r2SCAN+rVV10 gives a MAX-phase V2GaC(0001)/fcc Al(111) stack, fit 2 a work of separation of 4.96 J/m², a shortest distance across of 2.69 Å and a contact potential of 0.887 eV.

r2SCAN+rVV10 predicts that a columbite CaNb2O6(010)/rhombohedral MgTiO3(10-14) stack has a work of separation of 1.10 J/m², a shortest distance across of 1.96 Å and an interface dipole of 0.260 eV.